Computed values

TaBiBr in R3m, at 1 GPa by rev-vdW-DF2 -> calculated band gap 0.00 eV
RuSn2 in I4/mcm, at 5 GPa by DFT-r2SCAN -> (V − V0)/V0 -3.388 %
Zn4SSe2Te in P3m1 by DFT-r2SCAN -> lowest optical-branch frequency at the BZ center (negative for an imaginary mode) 38.57 1/cm
BiCo3F12 in Im-3m by PBE+U -> atomic volume 16.4 A^3/atom
HfZrSe4 in R-3m by DFT-r2SCAN -> DOS near EF (about ±0.2 eV) 0.267 states/eV per atom
ZrSnHf2Si4O16 in Immm by HSE06@PBE -> calculated smallest direct gap 4.031 eV
Sn3GeSi2N8 in Pm by DFT (LDA) (remark: doubtful: it includes the strain energy of another functional's geometry) -> E_form -0.47 eV per atom
zinc-blende HgSe in F-43m, +1.5% biaxial strain in the (001) plane by DFT-r2SCAN -> lowest optical-branch frequency at the BZ center (negative for an imaginary mode) 108.8 1/cm